Simulation summary

DFT (r2SCAN) gives Be_In at the In core of the Lomer edge dislocation in InP (indium phosphide) [F-43m, cubic] (Burgers vector 1/2⟨110⟩, line along ⟨110⟩, glide plane (001), core structure: 5/7 ring, one defect per 16.7 Å of line) (remark: the crystal between the cell's cores is strongly sheared) a d_NN(Be), bulk, q = -1 of 2.26 angstrom and a Löwdin charge of Be in the bulk, charge state -1 of 1.37 e.